When orthorhombic Ag2Au4Al (Cmmm, no. 65) is calculated with r²SCAN, the L* value is 92, the CIELAB a* (+ red, − green) is -3, the CIELAB b* is 7 and the CIELAB chroma C* is 8.
When Fe2NiIr (Pmmm) is calculated with r²SCAN, the L* value is 85, the CIELAB a* (+ red, − green) is -1, the CIELAB b* is 1 and the CIELAB chroma C* is 1.
When Pt5Zn2Ga (Pbam) is calculated with r²SCAN, the L* value is 85, the CIELAB a* (+ red, − green) is 0.00, the CIELAB b* is 5 and the CIELAB chroma C* is 5.
When V3Fe4Al (Pmmm) is calculated with r²SCAN, the L* value is 75, the CIELAB a* (+ red, − green) is 4, the CIELAB b* is -2 and the CIELAB chroma C* is 4.
When Ni4Cu2Si7 (C2/m) is calculated with r²SCAN, the L* value is 75, the CIELAB a* (+ red, − green) is -2, the CIELAB b* is -1 and the CIELAB chroma C* is 3.
When monoclinic IrZnSn4 (C2/m, no. 12) is calculated with r²SCAN, the L* value is 83, the CIELAB a* (+ red, − green) is 1, the CIELAB b* is -1 and the CIELAB chroma C* is 1.
When tetragonal Mg4GaSn2 (I4/mmm, no. 139) is calculated with r²SCAN, the L* value is 86, the CIELAB a* (+ red, − green) is 1, the CIELAB b* is 1 and the CIELAB chroma C* is 2.
When cubic Sc6CSb2 (Fm-3m, no. 225) is calculated with r²SCAN, the L* value is 64, the CIELAB a* (+ red, − green) is 5, the CIELAB b* is -5 and the CIELAB chroma C* is 7.
We ran r²SCAN on tetragonal Ta4Nb3Pt (P4/mmm, no. 123) and found that its L* value is 82, its CIELAB a* (+ red, − green) is 0.00, its CIELAB b* is 4 and its CIELAB chroma C* is 4.
When tetragonal Cu2Au3 (I4/mmm, no. 139) is calculated with r²SCAN, the L* value is 83, the CIELAB a* (+ red, − green) is 2, the CIELAB b* is 11 and the CIELAB chroma C* is 11.
When YRh2GaGe (I4mm) is calculated with r²SCAN, the L* value is 77, the CIELAB a* (+ red, − green) is 3, the CIELAB b* is 7 and the CIELAB chroma C* is 8.
When Y4N3 (I4/mmm) is calculated with r²SCAN, the L* value is 53, the CIELAB a* (+ red, − green) is 11, the CIELAB b* is -10 and the CIELAB chroma C* is 15.